| compound | space group | system | functional | remark | result | experiment |
|---|---|---|---|---|---|---|
| Ta2W2TiC5 | I4/mmm | (110) surface, 4.4 Å film | r2SCAN | - | density of states within about 0.2 eV of the Fermi level 0.413 states/eV per atom | - |
| Al2Ga4P3As3 | P1 | - | PBEsol0 | doubtful: it includes the strain energy of another functional's geometry | energy of mixing from Al2PAs and Ga2PAs in the R3m structure 2.283 meV/atom | - |
| K4HgAsP | R3m | - | WC | - | calculated band gap 0.86 eV | - |
| lithium aluminate(001) | P4_12_12 | film thickness 4.7 Å | HSE06@PBE | - | electron affinity 2.27 eV | - |
| wurtzite boron nitride | - | - | PBEsol0 | - | calculated widest gap near the Fermi level 7.134 eV; calculated gap between filled and empty levels 7.134 eV | BN (h-BN, P63/mmc): band gap 5.97 eV (approximate) |
| Cd5ZnS5Se | P2 | As atom occupying a S lattice site (site 2 of 3), sublattice concentration 1/10 | r2SCAN | doubtful: it includes the strain energy of another functional's geometry | substitution energy 2.27 eV | - |
| Li-Al compound Li3Al2 | R-3m | - | PBE | - | density of states within about 0.2 eV of the Fermi level 0.197 states/eV per atom | - |
| rubidium lanthanum ruthenium oxide (RbLaRu2O6) | P4/mmm | neutral missing O atom (site 1 of 3), 30-site supercell | r2SCAN | - | density of states within about 0.4 eV of the Fermi level 0.392 states/eV per atom; spin polarisation near the Fermi level -42.63 % | - |
| Al3In5P2As2Sb4 | Cm | - | PBEsol | - | mean distance from In to its 4 nearest neighbours 2.692 Å; mean distance from Al to its 4 nearest neighbours 2.569 Å | - |
| hexagonal LaCl3 | P63/m | (0001) surface, 4.3 Å film | HSE06 | - | electron affinity 2.61 eV | - |
| Ba2H6CoO6 | P2_1/c | neutral missing H atom (site 1 of 3), 30-site supercell | HSE06 | doubtful | calculated widest gap near the Fermi level 2.992 eV | - |
| hafnium zirconium nitride (HfZrN2) | P4/mmm | - | PBEsol | - | elastic constant C13 108.8 GPa; elastic constant C33 619.5 GPa; elastic constant C44 124.2 GPa; Poisson's ratio (Hill average) 0.253; longitudinal speed of sound in a polycrystal 6.853 km/s; transverse speed of sound in a polycrystal 3.940 km/s | - |
| monoclinic zirconia | P2_1/c | neutral H at an interstitial site, 24-atom host supercell, Zr-rich regime | MACE-MPA-0 (machine-learned potential) | - | defect formation energy 0.28 eV | - |
| Pb6SSe3Te2 | Pm | neutral antisite Se on the Pb sublattice (site 2 of 6), 24 atoms per supercell, pure elements as reference | PBE | doubtful: it includes the strain energy of another functional's geometry | defect formation energy 2.18 eV | - |
| nickel monosilicide(100) | Pmmn | film thickness 17.7 Å | r2SCAN | - | mean distance to the nearest neighbour 2.308 Å; distance between the film's outermost nuclei 16.34 Å; shortest distance between two atoms 2.231 Å | - |
| zinc blende SiGe | F-43m | - | PW91 | doubtful: it includes the strain energy of another functional's geometry | energy of formation 0.03 eV per atom | - |